Simulation summary

YNiCuSi2 (No. 119); DFT (PBEsol); average volume per atom: 14.9 Å3/atom
SrGe2 (Pnma), Ca substituting for Sr (9-fold site), 1 in 8; r2SCAN meta-GGA; a-axis lattice constant: 8.701 Å; b lattice parameter: 6.564 Å; lattice parameter c: 11.19 Å; mean dopant–neighbour distance over the 9 closest atoms: 3.271 Å; relative variation of the volume per atom: -1.690 %
Co7Si (No. 225), Al_Si, on 1 of 4 sublattice sites; r2SCAN meta-GGA; density of states within about 0.4 eV of the Fermi energy: 0.716 states/eV per atom; DOS spin polarization near E_F: -53.03 %; net spin magnetic moment per cell: 45.89 Bohr magnetons; largest atomic spin magnetic moment: 1.880 Bohr magnetons
Ta2Mo3 (No. 166), (0001) surface, 13.9 Å thick film; r2SCAN+SOC; density of states within about 0.2 eV of the Fermi energy: 0.718 states/eV per atom
Fe2Pt2PdNi2 (No. 12), (0 0 1) surface, 11.7 Å thick film; DFT (PBEsol); surface energy: 2.42 J/m²
BaSrMgAs2 (No. 36), (1 1 0) surface, 13.1 Å thick film; DFT (PBEsol); ionization potential (IP): 2.87 eV
Ni2Se3 (No. 167); PET-OMat-S (machine-learned potential); average volume per atom: 17.4 Å3/atom
Ni2Cu2In3 (No. 42); r2SCAN meta-GGA; theoretical density: 9.281 g/cm³; mean nearest-neighbour distance: 2.659 Å; average distance d_avg from In to the 14 nearest atoms: 2.890 Å